{"compound": "amorphous oxide of In and Ga in the atomic ratio 2:1", "system": "In atom (neighbours O at 2.16, 2.20, 2.24, 2.24 and 2.27 Å; H at 1.90 Å; nearest metal In at 3.27 Å; 1.9 Å from the defect) at an O vacancy holding two H (charge +2; as one H on metal and a hydroxyl; the missing O was bonded to 4 In; nearest metals In at 2.1 Å, In at 2.2 Å, In at 2.3 Å, In at 2.6 Å and In at 3.6 Å)", "method": "r²SCAN", "remark": "such values missed their lab check, which had only other elements; a learned potential made the glass", "¹¹⁵In quadrupolar coupling constant C_Q [MHz]": 77, "electric field gradient asymmetry parameter": 0.46}
{"compound": "amorphous 4:2:3 indium-gallium-zinc oxide", "system": "Zn atom (bonded to 4 O; 3.91 Å from the defect) at interstitial H (charge -1; as H on metal; nearest metals In at 1.9 Å, In at 2.1 Å, In at 3.0 Å, Zn at 3.3 Å and Ga at 3.6 Å)", "method": "r²SCAN", "remark": "not checked against measurements; a learned potential made the glass; usually not the lowest form at this charge; without the cell's charged background, about 0.2 eV higher per unit of positive charge; with the core hole its sign may differ", "Zn 1s binding energy shift without final-state effects, relative to the Zn average in the defect-free film [eV]": 0.00, "initial-state Zn 1s core-level binding energy shift relative to the same atom in the defect-free structure [eV]": -0.17}
{"compound": "bare Co(0001)", "system": "ordered monolayer of the amine C4H11N (R-NH2 → RNH2*, R = butyl), 4.76 molecules per nm², 1 per cell", "method": "rev-vdW-DF2", "remark": "not checked against measurements", "average reaction energy per adsorbate (uncoated surface and gas as reference, negative = favourable) [eV]": -1.04, "ΔE_rxn per unit area (vs uncoated surface + gas, negative if exothermic) [eV/nm²]": -5.0, "work function of the surface without the monolayer [eV]": 5.23}
{"compound": "cobalt monoaluminide (CoAl)", "space_group": "Pm-3m, no. 221", "system": "interstitial S atom (Sᵢ), most stable site, S next to 4 Co and 2 Al, S taken from H2S with release of H2", "method": "r2SCAN+rVV10 on rescaled r2SCAN geometries", "remark": "not checked against measurements; run without spin, though r2SCAN would give the crystal moments; the small cell strains the interstitial, raising its energy", "solution energy E_sol excluding zero-point energy [eV]": 6.09, "dissolution energy with r2SCAN zero-point correction [eV]": 6.04}
{"compound": "gas-phase reaction Y(NHtBu)3 → Y(NHtBu)2 + NHtBu", "method": "PBE0-D3(BJ)", "Y-N bond distance to the departing ligand in the reactant complex [Å]": 2.157, "total Mayer-Wiberg bond order to the leaving ligand": 0.94, "relaxed bond force constant k_relaxed for the bond that dissociates [N/m]": 215, "Bader fragment charge of the leaving ligand before dissociation [e]": -0.70, "D_e (frozen fragment geometries) [kJ mol⁻¹]": 382}
{"compound": "gas-phase ion-pair dissociation e⁻ + ZrF₂Cl₂ → ZrFCl₂⁺ + F⁻ + e⁻", "method": "PBE0-D3(BJ)//ωB97X-D3(BJ)", "remark": "not checked against measurements", "thermodynamic threshold energy at 0 K [eV]": 11.08}
{"compound": "dissociation of adsorbed CH₃N(C)CH₂CH(CH₃)O into adsorbed CH₃N(C)CH₂CH(CH₂)O and H on Ni(111)", "method": "harmonic transition-state theory on r2SCAN+rVV10//rev-vdW-DF2", "remark": "the same calculation in rev-vdW-DF2 missed its lab check on barriers", "log10 k_fwd (s⁻¹) at 200 °C": 1.1, "log10 k_fwd (s⁻¹) at 300 °C": 3.1, "log10 k_fwd (s⁻¹) at 400 °C": 4.6, "log10 of the reverse rate coefficient in s⁻¹ per surface site at 300 °C, for unit coverages of the reacting species": 7.6}
{"compound": "reaction Rh(acac)(CO)2(g) + 1/2 SiH4(g) → Rh(s) + 1/2 SiH3OC(CH3)(CHC(CH3)(O))(g) + 2 CHCOH(g) + 1/2 CO2(g)", "system": "acac: acetylacetonate", "method": "RPBE//rev-vdW-DF2", "remark": "this method missed its lab check, putting depositions too far uphill", "E_elec(products) − E_elec(reactants) [eV]": 4.99, "Δ_rG at 200 °C, p_i = 1 bar for every gas [eV]": 3.66, "Δ_rG at 300 °C, p_i = 1 bar for every gas [eV]": 3.41, "Δ_rG at 400 °C, p_i = 1 bar for every gas [eV]": 3.15}
{"compound": "gaseous Ni(PH3)", "system": "name: (phosphine)nickel", "method": "CCSD(T)//ωB97X-D3(BJ)", "remark": "not checked against measurements; a large triples correction", "IE_v [eV]": 6.67, "adiabatic ionization energy [eV]": 6.53}
{"compound": "α-Al2O3", "space_group": "R-3c", "system": "N on O's site next to a vacancy of O, in its lowest form at each charge", "method": "HSE", "remark": "the supercell may bias an open shell's anisotropy; not checked against measurements", "ε(+1/0) − E_VBM at ΔV/V = -1.5% (hydrostatic) [eV]": 4.031, "ε(+1/0) − E_VBM at ΔV/V = +1.5% (hydrostatic) [eV]": 4.137, "CTL (+1/0) referenced to the valence band edge, -2% in-plane biaxial strain on (001) [eV]": 3.945, "CTL (+1/0) referenced to the valence band edge, +2% in-plane biaxial strain on (001) [eV]": 4.027, "(+1/0) charge transition level above the VBM at -1% strain under uniaxial stress along [100], most favorable defect orientation [eV]": 4.057, "(+1/0) charge transition level above the VBM at +1% strain under uniaxial stress along [100], most favorable defect orientation [eV]": 4.093}
{"compound": "palladium thallium arsenide Pd₅TlAs", "space_group": "P4/mmm, no. 123", "system": "r2SCAN structure", "method": "r2SCAN + SOC", "⟨v_F⟩ [×10⁵ m/s]": 6.86}
{"compound": "the gas-phase dissociative electron attachment e⁻ + C2HF3 → CF2=CH + F⁻", "system": "parent molecule: trifluoroethylene", "method": "ωB97M-V//ωB97X-D3(BJ)", "remark": "not checked against measurements", "thermodynamic threshold energy at 0 K [eV]": 1.85}
{"compound": "gaseous tricarbonyl(nitrosyl)cobalt (Co(CO)3(NO))", "system": "O atom (bonded to N), isolated molecule", "method": "r2SCAN+rVV10", "O-N bond distance [Å]": 1.15}
{"compound": "amorphous oxide of In and Zn in the atomic ratio 1:5", "system": "In atom (bonded to 5 O; to 6 O without the defect; 2.63 Å from the defect) at an O vacancy (charge 0; the missing O was bonded to 3 In and 2 Zn; nearest metals In at 1.5 Å, Zn at 2.2 Å, Zn at 2.3 Å, In at 2.6 Å and In at 2.6 Å)", "method": "LAK on r2SCAN geometries", "remark": "such values missed their lab check, which had only other elements; a learned potential made the glass; the sign means little, as η is near 1", "¹¹⁵In quadrupolar coupling constant C_Q [MHz]": -133}
{"compound": "amorphous 2:1:1 indium-gallium-zinc oxide", "system": "Zn atom (with a share of the trapped electrons; neighbours O at 1.93, 1.95 and 2.13 Å; nearest metal In at 2.64 Å; 1.68 Å from the defect) at an O vacancy (charge 0; the missing O was bonded to 3 In and 1 Zn; nearest metals Zn at 1.7 Å, In at 2.1 Å, In at 2.1 Å, In at 2.6 Å and In at 3.5 Å)", "method": "LAK ΔSCF on r2SCAN geometries", "remark": "not checked against measurements; a learned potential made the glass", "Zn 2p core-level shift (CLS) from the mean Zn binding energy in the pristine film [eV]": -0.05}
{"compound": "Sn-doped Si₃Ge (P-4m2, 2.08% of Si sites substituted, 7.5×10²⁰ cm⁻³)", "system": "ordered alloy, periodic array of neutral dopants, site beside 2 Si and 2 Ge, at the undoped r2SCAN lattice, site symmetry mm2, no spin-orbit coupling", "method": "TASK on r2SCAN geometries", "remark": "not checked against measurements; another form is close in energy, and other methods may prefer it", "VBM energy of the doped crystal relative to the pristine VBM, after alignment at the host cores [eV]": 0.030, "retained spectral weight at the valence band maximum (VBM) [%]": 98, "Sn contribution to the valence band maximum [%]": 3.3, "ΔE_CBM (doped minus undoped, host cores aligned) [eV]": 0.005, "conduction-band-edge spectral weight after doping [%]": 98, "Sn character of the CBM [%]": 1.7}
{"compound": "hydrogenated amorphous silicon carbonitride (SiCN:H) with 39% H (modelled as Si36N22C28H54)", "system": "reaction Si-H + H2 → Si-H + H2 of one molecule with one Si-H bond, at one 1.5 Å bond picked as typical, with the attacked Si bonded to 1 H, 1 N and 2 C, and the leaving H to 1 Si", "method": "r2SCAN+rVV10", "remark": "the glass is a bond-switching model", "calculated E_g (Γ point, unreacted cell without the molecule) [eV]": 3.89, "calculated HOMO–LUMO gap of the reactant-complex cell at Γ [eV]": 3.93, "calculated HOMO–LUMO gap of the transition-state cell at Γ [eV]": 3.83, "calculated product-state energy gap of the cell at the Gamma point [eV]": 3.89}
{"compound": "Ge(100)-(2×1), with one OH and one H on each dimer, and every OH on the same side of the row", "system": "band of the Hf-N stretch of N bonded to two C and Hf (mixed with the skeletal bend at CH2 bonded to C and N; the 3rd highest in wavenumber of 3 such; one mode per cell) at the reacting site after the step O-H* + Hf(NEtMe)4 → O-Hf(NEtMe)3* + HNEtMe, 1.3 nm² cell", "method": "rev-vdW-DF2", "remark": "not checked against measurements; the product may have lower forms", "infrared intensity per cell for polarization perpendicular to the surface [km/mol]": 0.1}
{"compound": "LuRh₂ Laves phase", "system": "r2SCAN structure", "method": "r2SCAN + Boltzmann transport with a constant mean free path", "remark": "not checked against measurements", "transverse ordinary magnetoresistance Δρ/ρ_0 (three-axis mean, B × mean free path = 100 T·nm) [%]": 2.7, "transverse ordinary magnetoresistance Δρ/ρ_0 (three-axis mean, B × mean free path = 1000 T·nm) [%]": 63, "orbital Δρ_∥/ρ_0 averaged over three axes at Bℓ = 100 T·nm [%]": 0.87, "orbital Δρ_∥/ρ_0 averaged over three axes at Bℓ = 1000 T·nm [%]": 14}
{"compound": "HF₂⁻-induced splitting of Si(OH)₂F-OSi(OH)₃ (SiO₂ model cluster) at its Si–O bond under aqueous conditions", "system": "3 further explicit waters, etchant at 1 mol/L, associative path", "method": "ωB97M-V/SMD//B3LYP-D4", "remark": "this method missed its lab check", "E_elec(PC) rel. to isolated reactants [kJ mol⁻¹]": -105.0}
{"compound": "indium(III) nitride (InN)", "space_group": "P6₃mc, no. 186", "system": "hydrogen interstitial at the I_1 intrinsic stacking fault on the (0001) plane, charge +1", "method": "r²SCAN", "remark": "not checked against measurements", "minimum segregation energy over sites in the planar fault, for the side of the polar fault on which the defect has the lower energy, negative if bound to the fault [eV]": -0.019}
{"compound": "pristine W(110) surface", "system": "reaction AlMe3 → AlMe2* + Me* (dissociative adsorption), 1.13 nm² cell", "method": "rev-vdW-DF2//r2SCAN+rVV10", "remark": "not checked against measurements", "ΔE_ads before reaction (negative if bound) [eV]": -1.84, "energy of the product relative to the separated reactants [eV]": -2.48}
{"compound": "reaction 3 MoOCl4(g) + SiCl4(g) + 11 H2(g) → Mo3Si(s) + 16 HCl(g) + 3 H2O(g)", "method": "optB88-vdW//rev-vdW-DF2", "remark": "this method missed its lab check, putting depositions too far uphill", "E_elec(products) − E_elec(reactants) [eV]": 5.53, "Δ_rG at 200 °C, p_i = 1 bar for every gas [eV]": 2.82, "Δ_rG at 300 °C, p_i = 1 bar for every gas [eV]": 2.14, "Δ_rG at 400 °C, p_i = 1 bar for every gas [eV]": 1.48}
{"compound": "polar orthorhombic (Pca21) ZrO₂ with Sc on 18.8% of the cation sites and compensating vacancies on 4.69% of the O sites", "system": "stress-free, one quasi-random Zr26Sc6O61 cell, single domain, axis 1 the long one and 3 along the polarization as counted from fluorite", "method": "HSE", "remark": "not checked against measurements; the polar phase is strongly distorted; a more distorted form of the stress-free polar phase is lower", "piezoelectric stress coefficient e31 [C/m2]": 0.67, "piezoelectric stress coefficient e32 [C/m2]": -0.96, "piezoelectric stress coefficient e15 [C/m2]": 0.16, "piezoelectric stress coefficient e24 [C/m2]": 1.06}
{"compound": "TiO₂:Sc,Li (rutile, 1 Sc_Ti + 1 Li_i in 8 f.u.)", "system": "lowest arrangement found, stress-free, space group P1, the ideal rutile cell's axes a ≤ b", "method": "PBEsol on r2SCAN+rVV10 geometries", "remark": "not checked against measurements", "site-averaged aa component of the O Born effective charge tensor [e]": -2.72, "site-averaged b-axis Born effective charge of oxygen [e]": -2.92, "mean O Born charge Z* parallel to the c axis [e]": -3.46, "site-averaged aa component of the Li Born effective charge tensor [e]": 0.94, "site-averaged b-axis Born effective charge of lithium [e]": 1.09, "mean Li Born charge Z* parallel to the c axis [e]": 0.90}
{"compound": "gas-phase adduct of PtCl₂(CO) with NH₃ preceding oxidative addition to form PtH(NH₂)Cl₂(CO)", "system": "singlet", "method": "r2SCAN-D4//ωB97X-D3(BJ)", "remark": "not checked against measurements", "enthalpy at 298 K with respect to the infinitely separated reactants [kJ mol⁻¹]": -193.9}
{"compound": "tungsten silicide (WSi₂)", "space_group": "I4/mmm, no. 139", "system": "O atoms randomly occupying interstitial sites, 3.2 per 100 lattice sites", "method": "LDA on PBEsol geometries", "N(E_F) [states/(eV atom)]": 0.10}
{"compound": "gas-phase dissociation VCp → V + Cp", "method": "B2GP-PLYP-D3(BJ)//ωB97X-D3(BJ)", "remark": "not checked against measurements; a ground state's spin is unsure", "0 K bond dissociation energy [eV]": 3.50}
{"compound": "an O vacancy with added N near the interface of amorphous Al2O3 on bixbyite In2O3(001)", "system": "7.3 Å into the bixbyite In2O3 from interface 1", "method": "HSE", "remark": "one site in one model; this method missed its lab check", "A_iso(14N) of the atom with the highest spin population, q = +3 [MHz]": 22.9}
{"compound": "free pair of neutral boron and magnesium atoms", "system": "lowest electronic state found, head-on collision, by centre-of-mass energy", "method": "scalar-relativistic CCSD(T)", "remark": "not checked against measurements", "r_min(E = 1 eV) [Å]": 1.815, "r_min(E = 3 eV) [Å]": 1.575, "r_min(E = 10 eV) [Å]": 1.265, "r_min(E = 30 eV) [Å]": 0.920, "r_min(E = 100 eV) [Å]": 0.626, "r_min(E = 300 eV) [Å]": 0.4299}
{"compound": "gas-phase ion-pair dissociation e⁻ + ClNO → NO⁺ + Cl⁻ + e⁻", "method": "ωB97M-V//ωB97X-D3(BJ)", "remark": "not checked against measurements", "thermodynamic threshold energy at 0 K [eV]": 7.30}
{"compound": "polar orthorhombic (Pca21) Hf0.5Zr0.5O2 with Al on 6.25% of the cation sites, Gd on 6.25% of the cation sites and compensating vacancies on 3.12% of the O sites", "system": "stress-free, one quasi-random Hf14Zr14Al2Gd2O62 cell", "method": "r2SCAN+rVV10", "remark": "not checked against measurements", "average high-frequency dielectric constant ε_∞": 4.74}